DFT results

1. AlNaO$_{4}$Si (P2$_{1}$3): DD-RSH-CAM computed DD-RSH-CAM minimum direct gap minus fundamental gap 0.05 eV
2. TiV2Mo (Immm), (010) surface: r2SCAN+rVV10 work function 4.66 eV